| formula | space group | system | method | result |
|---|---|---|---|---|
| rhombohedral Ga₃YO₆ | R3 | - | GGA-PBE | G_Hill 62.72 GPa; VRH Young's modulus 166.4 GPa; mixing energy relative to Y₂O₃ and Ga₂O₃ in the R3̄c structure 44.26 meV/atom; Poisson's ratio νH in the Hill approximation 0.326; longitudinal sound velocity vl (polycrystalline) 6.416 km s⁻¹; polycrystalline shear wave velocity 3.259 km s⁻¹ |
| half-Heusler FeTiSb | - | (110) surface, 8.3 Å film | GGA-PBEsol | surface energy γ 1.69 J/m2 |